formula & system & theory & remark & result \\
\hline
thermal Ru ALD on Ru(10-15) using a Ru(EtCp)2/O$_{3}$/H$_{2}$ pulse sequence & doses: 10 Pa for 2 s then 100 Pa for 10 s then 100 Pa for 10 s, with 5 s purges & a mean-field microkinetic model on rev-vdW-DF2 (worse than guessing on published processes) & this model missed its lab check; every site acts as a step edge in the model; the precursor already loosens a ligand as it lands; the model has no sink for the precursor's carbon, so any that stays limits growth; self-limited growth & net Ru growth per cycle at 200 °C 1.5 atoms/nm²; net Ru growth per cycle at 300 °C 1.5 atoms/nm²; net Ru growth per cycle at 400 °C 1.3 atoms/nm² \\
thermal ALD of RuSi on Ru/Si-terminated CsCl-type RuSi(110) from RuCp2, then Si3H8 & doses: 10 Pa for 2 s then 100 Pa for 10 s, with 5 s purges & a mean-field microkinetic model on RPBE//rev-vdW-DF2 (worse than guessing on published processes) & this model missed its lab check; growth from the precursor alone may be false; the model has no sink for the precursor's carbon, so any that stays limits growth; no growth of RuSi; that may be false, as this functional puts deposition too far uphill & net Ru growth per cycle at 400 °C 0.00 atoms/nm²; net Si growth per cycle at 400 °C 0.00 atoms/nm² \\